Calculated properties

Cu incorporated on the Si sublattice (Cu_Si) in ZrSiO4 (space group #141) was studied in DD-RSH-CAM, where its distance from the Cu atom to its nearest neighbour, O (charge +1) equals 1.76 Å, its displacement of the Cu atom from the lattice site (charge +1) equals 0.50 Å, its distance from the Cu atom to its nearest neighbour, O (charge 0) equals 1.77 Å, its displacement of the Cu atom from the lattice site (charge 0) equals 0.58 Å, its distance from the Cu atom to its nearest neighbour, O (charge -1) equals 1.78 Å and its displacement of the Cu atom from the lattice site (charge -1) equals 0.03 Å.
Within harmonic transition-state theory on rev-vdW-DF2, the reaction Ni(Me-amd)2* → Ni(Me-amd)* + Me-amd* on Al-terminated Ni2Al3(10-11) (Me-amd: N,N'-dimethylacetamidinate) (remark: this method missed its lab check on barriers; no saddle, as the path falls straight to the products) is found to have a log10 of the forward rate constant in s⁻¹ (200 °C) of 11.2, a log10 of the forward rate constant in s⁻¹ (300 °C) of 11.5, a log10 of the forward rate constant in s⁻¹ (400 °C) of 11.7, a log10 of the backward rate constant in s⁻¹ (300 °C, per site at unit coverages) of 1.2 and a log10 of the reaction probability per collision from the gas (300 °C) of 0.0.
atomic H adsorbed on Ru/Si-terminated CsCl-type RuSi(110) precovered with 6.2 CO per nm² (0.97 nm² of surface per periodic cell) was studied in optB88-vdW//rev-vdW-DF2 (remark: the same calculation in rev-vdW-DF2 missed its lab check on clean surfaces), where its formation energy (against H2(g)) equals -0.15 eV and its change in adsorption energy from the clean surface (positive if weaker) equals 0.04 eV.
atomic I adsorbed on Ir(111) precovered with 11.6 F per nm² (1.03 nm² cell) was studied in r2SCAN+rVV10//rev-vdW-DF2 (remark: the same calculation in rev-vdW-DF2 missed its lab check on clean surfaces), where its adsorption energy (negative if bound) equals -3.89 eV and its change in adsorption energy from the clean surface (positive if weaker) equals -0.54 eV.
Within hybrid DFT (HSE06), Tm-doped monoclinic HfO2 (P21/c) with Tm on 6.25% of cation sites and charge-compensating vacancies on 1.56% of O sites (zero pressure, one Hf30Tm2O63 SQS) (remark: not checked against measurements) is found to have a mean optical permittivity of 4.21.
As on Pb's site in rock-salt PbSe (space group Fm-3m) (in the growth that favours it most, with chemical potentials relative to the elements of 0 eV for As and -1.1 eV for Pb) was studied in r2SCAN+rVV10 with HSE06 band edges + a hydrogenic model with r2SCAN's band mass (remark: not checked against measurements), where its formation energy with Fermi level at valence band top (charge 0) equals 1.06 eV.
A Ga atom (bonded to 4 O; 3.44 Å from the defect) at an O vacancy holding one H (charge +1; as H on metal; the missing O was bonded to 3 Ga; nearest metals Ga at 1.8 Å, Ga at 1.8 Å, Ga at 3.3 Å, Ga at 3.4 Å and Ga at 3.4 Å) in a-In–Ga–Zn–O with cation ratio In:Ga:Zn = 1:3:2 was studied in HSE06 on r2SCAN geometries (remark: such values missed their lab check; a learned potential made the glass), where its quadrupole coupling C_Q of ⁷¹Ga equals 24.4 MHz.
Br incorporated on the O sublattice (Br_O) in monoclinic Ga2O3 (1×10²⁰ cm⁻³ defects in the +1 charge state, three-coordinate oxygen site bonded to two octahedral gallium atoms, without scattering by free carriers, axes chosen so that b < c < a) was studied in r2SCAN + T-matrix and Boltzmann transport (remark: this method missed its lab check on dopants that give free carriers; the defect's scattering is probably a little low), where its lattice thermal conductivity at 300 K (along a) equals 12.0 W/(m K), its lattice thermal conductivity at 300 K (along b) equals 18.1 W/(m K) and its lattice thermal conductivity at 300 K (perpendicular to a and b) equals 15.5 W/(m K).
Ir in solid solution in Ta (space group #229) was studied in DFT (r2SCAN) (remark: this method missed its lab check), where its equilibrium activation energy of diffusion as an interstitial, from its most stable site equals 4.65 eV.
Within rev-vdW-DF2, the bond scission of adsorbed Al(CH3)3 that gives Al(CH3)2* and CH3* on the Al-terminated (100) surface of NiAl (remark: this method missed its lab check; it probably has a faster way to split; an earlier saddle may be higher) is found to have an activation barrier from the adsorbed reactant of 0.01 eV and an energy of the transition state relative to the gas-phase reactant of -1.48 eV.
an unsaturated bond on a Ge atom bonded to three other Ge atoms, close to the interface of SiO2 on Ge(001) (0.7 Å into the Ge from interface 1, total charge 0, reaction: Ge• + HCl → Ge-Cl + H) was studied in r2SCAN+rVV10 (remark: one path at one site in one model; an end point may not be fully relaxed; not checked against measurements), where its reaction energy from separated reactants to separated products equals 1.28 eV.
Within rev-vdW-DF2, the band of the skeletal bend at CH bonded to two C and Hf (the 2nd highest in wavenumber of 3 such; 2 modes per cell) at the reacting site after the step O-H* + Hf(MeCp)2Me(OMe) → O-Hf(MeCp)2Me* + MeOH on (101) surface of α-cristobalite SiO2 with 4.9 Q³ silanols/nm² (cell covering 1.6 square nanometres) (remark: not checked against measurements; the product may have lower forms) is found to have an infrared intensity (per cell, field normal to the surface) of 0.2 km/mol.
N on O's site next to Y on Zr's site in monoclinic ZrO2 (space group P21/c) (charge +3, spin 1/2, on the O site with 3 Zr at a mean 2.09 Å, about C1 symmetry, nucleus: O with 4 Zr at 2.13 to 2.27 Å, 2.56 Å from the atom with the most spin) was studied in DD-PBE0 on HSE06 geometries, where its isotropic ¹⁷O hyperfine coupling a equals -9.14 MHz, its axial ¹⁷O hyperfine coupling b (A∥ = a + 2b) equals -3.25 MHz, its quadrupole coupling eQVzz/h of ¹⁷O equals -1.06 MHz and its net spin on the atom (in its Voronoi cell) equals 0.018 electrons.
Within a collision-limit estimate on ωB97M-V//PBE0-D3(BJ) with Lindemann falloff, the gas-phase reaction CF2C(OH)CHC(CF3)OH → CF3C(O)CHC(CF2)OH + H (remark: not checked against measurements) is found to have a log10 of an upper bound on the rate constant in s⁻¹ (300 °C, in 100 Pa of N2) of -9.9.
the reaction Rh(cod)(Cp)* → Rh(Cp)* + cod* on Rh(111) precovered with 10.2 H per nm² (1.57 nm² cell, cod: 1,5-cyclooctadiene) was studied in harmonic transition-state theory on r2SCAN+rVV10//rev-vdW-DF2 (remark: the same calculation in rev-vdW-DF2 missed its lab check on clean surfaces' barriers; DFT didn't follow the whole path; the slab's lower magnetic state isn't used; may be too fast, as any rise to the separated fragments isn't counted), where its log10 of the forward rate constant in s⁻¹ (200 °C) equals -3.5, its log10 of the forward rate constant in s⁻¹ (300 °C) equals -0.5 and its log10 of the forward rate constant in s⁻¹ (400 °C) equals 1.7.
Y impurity at the fcc-Cu Σ13(320)[001] STGB (solute coverage of one atom per 0.69 nm²) was studied in DFT (r2SCAN) (remark: not checked against measurements), where its free-surface segregation energy from a substitutional site in bulk Cu (negative if bound) (solute at its most stable site on either fracture surface) equals -2.23 eV.
A Si atom (bonded to 1 B at 2.07 Å and 3 Si at 2.36 to 2.40 Å; bonded to the added B; 0.8 Å into the Si from the interface) at a Si dangling bond (backed by two O and one Si) with B in place of the Si (charge 0; 1.0 Å into the amorphous SiO2 from the interface) in a stack of SiO2-covered Si(110) was studied in r2SCAN ΔSCF on HSE06 geometries (remark: atoms' shifts narrowly missed their lab check; one small model of the interface; the frozen core made Si's shifts 12% too large in test molecules), where its core-level Si 2p binding-energy shift (relative to the same atom without the defect) equals 0.07 eV.
a bilayer of GaSe-type GaInSe2 (Se-In-Ga-Se from the bottom) on GaSe-type GaInSe2 (Se-Ga-In-Se from the bottom) sliding from AbbA BccB to AbbA CaaC stacking (stacking notation starts at the bottom, capitals mark anions) was studied in DFT (LDA) (remark: not checked against measurements), where its lattice constant (fixed at the lone layer's) equals 3.823 Å, its change in the electrostatic potential step (vacuum above minus below) equals 32.6 mV, its switchable 2D polarization (half the magnitude of the change in the vertical dipole per area) equals 0.144 pC/m, its sliding barrier equals 15.99 meV per unit cell, its sliding barrier per area equals 1.263 meV/Å² and its peak interlayer shear stress equals 294 MPa.
B on C's site with added H near the interface of SiO2 on the polar faces of 4H-SiC (6.4 Å into the 4H-SiC from interface 1, the Si face, (0001), of 4H-SiC against SiO2) was studied in HISS (remark: one site in one model; the passivant doesn't stay bonded at the defect; not checked against measurements), where its binding energy (positive if bound) relative to a free H atom (Fermi level at the CBM of 4H-SiC) equals 0.92 eV.
An ordered monolayer of the carboxylic acid C12H22O2 (R-COOH → RCOO* + ½ H2, R = undec-10-enyl) on clean W(110) single-crystal surface was studied in BEEF-vdW on rev-vdW-DF2 geometries (remark: this kind of calculation missed its lab check; at one density or more, a carboxylate has bent over, and binds through its carbon too), where its packing density with the lowest energy per molecule (out of 3.54, 4.04 and 4.72) equals 4.04 molecules/nm².
cubic SrTiO3 (Pm-3m) with Y at 3.7% of the Sr positions and a dopant density of 6.2 × 10²⁰ /cm³ (regularly spaced neutral dopants, constrained to the pristine r2SCAN cell, no SO coupling) was studied in LAK on r2SCAN geometries (remark: not checked against measurements; forms that distort the whole host were lower), where its Fermi level above the conduction band edge equals 0.108 eV.
Within HSE06 (relaxed in HSE06), interstitial oxygen in amorphous indium gallium zinc oxide (In:Ga:Zn = 5:1:6) (site adopting a peroxide structure at charge 0, where one O sits 1.97 and 1.99 Å from two Zn and the other 2.15 and 2.24 Å from two In) (remark: a learned potential made the glass; not checked against measurements, and a related check on crystals missed; the RPA puts such levels lower in energy; one site in one model; includes a lasting rearrangement of the glass) is found to have a transition level below conduction band (0/-2) of 0.63 eV.
an Al vacancy close to the Si3N4/Al0.25Ga0.75N interface for the two polar orientations of Al0.25Ga0.75N (Al0.25Ga0.75N side of interface 2, the N-face (000-1) of Al0.25Ga0.75N facing Si3N4, 1.4 Å in, 4 N neighbours) was studied in TASK (remark: one site in one model; includes a wider rearrangement of the stack; a broken-symmetry spin state; the same calculation in HSE06 missed its lab check), where its effective correlation energy U (charge +1) equals 0.63 eV and its effective correlation energy U (charge 0) equals 0.12 eV.
gaseous YH(OiPr)2 (name: hydridodiisopropoxoyttrium) was studied in binary-encounter-Bethe (BEB) theory on Hartree-Fock orbitals with an ωB97M-V threshold (remark: not checked against measurements), where its total electron-impact ionization cross section at 10 eV equals 0.284 Å², its total electron-impact ionization cross section at 12 eV equals 0.978 Å², its total electron-impact ionization cross section at 15 eV equals 2.94 Å², its total electron-impact ionization cross section at 20 eV equals 7.86 Å², its total electron-impact ionization cross section at 30 eV equals 15.2 Å² and its total electron-impact ionization cross section at 50 eV equals 21.5 Å².
one F atom replacing one O atom in amorphous In-Zn oxide (In:Zn atomic ratio 1:2) (site-averaged) was studied in DFT (r2SCAN) (remark: a learned potential made the glass; not checked against measurements; some of the neutral vacancies are shallow in r2SCAN, and may ionise in a larger cell), where its Fermi level, counted upwards from the conduction band minimum, at which the ion takes two electrons and parts into a neutral O vacancy and a distant ion (charge +1) equals 0.87 eV.
polar orthorhombic (Pca21) HfO2 with La on 6.25% of the cation sites and compensating vacancies on 1.56% of the O sites ((001) thin film, in-plane biaxial strain -1%, one Hf30La2O63 quasirandom supercell, homogeneous ferroelectric switching with the path passing through the tetragonal polymorph) was studied in r2SCAN+rVV10 (remark: the tetragonal structure is distorted), where its mean travel of the anions relative to the cations equals 0.535 Å and its effective charge of an anion over its travel equals -1.99 e.
Within ωB97M-V/SMD//B3LYP-D4, H2O2/HF-mediated oxidation of the Ge-Ge bond of GeH(OH)2-GeH3 (cluster model for Ge) in water (extra explicit H2O: 3, etchant: 1 M and preassociated, oxidation: multistep) (remark: this method missed its lab check; ωB97M-V's barriers for Ge and SiGe are far above those from measured etch rates) is found to have a Gibbs energy barrier at 25 °C (largest rise from the reactants or any minimum reached first) of 116.0 kJ/mol and a log10 of the Eyring rate per bond in s⁻¹ (25 °C, 1 mol/L of preassociated etchant) of -7.5.
gaseous ScCl(NHtBu) (name: (tert-butylamido)chloroscandium) was studied in ωB97M-V//ωB97X-D3(BJ) (remark: not checked against measurements), where its adiabatic electron affinity (the anion is rearranged) equals 1.02 eV.
Within PBEsol on HSE06 geometries, the Fe–N complex (Fe_Ga–N_i) in wurtzite GaN (charge 0, spin 2, about Cs symmetry, nucleus: Ga with 4 N at 1.92 to 1.93 Å, 3.34 Å from the atom with the most spin, mean of 2 alike) is found to have a quadrupole coupling eQVzz/h of ⁶⁹Ga of 17.6 MHz and a net spin on the atom (in its Voronoi cell) of 0.013 electrons.
Within RPBE + defect scattering theory, the N–vacancy complex (N_i–V_Al) in Al3Ta (space group #139) (D0_22 phase, vacant Al 4d site) (remark: not checked against measurements; only the initial slope, as a whole at.% may add far less; spin-orbit coupling would change it) is found to have a residual resistivity in the dilute limit (averaged over directions) of 196 μΩ cm per at.%.
An O atom (bonded to 1 In and 3 Zn at 1.96 to 2.09 Å) in a-In–Ga–Zn–O with cation ratio In:Ga:Zn = 1:1:4 (defect-free, melt-quenched sample 6) was studied in LAK on r2SCAN geometries (remark: such values missed their lab check; a learned potential made the glass), where its quadrupole coupling C_Q of ¹⁷O equals -2.68 MHz.
The B–H complex (B_Be–H_i) in bromellite (BeO) (charge -2, atom: O with 3 Be at 1.57 to 1.67 Å and 1 B at 1.59 Å, 1.6 Å from the defect) was studied in r2SCAN ΔSCF (remark: such values missed their lab check), where its core-level O 1s binding-energy shift (relative to the perfect crystal) equals -1.21 eV, its initial-state part of the O 1s shift (relative to the perfect crystal) equals -0.89 eV and its final-state (screening) part of the O 1s shift (relative to the perfect crystal) equals -0.32 eV.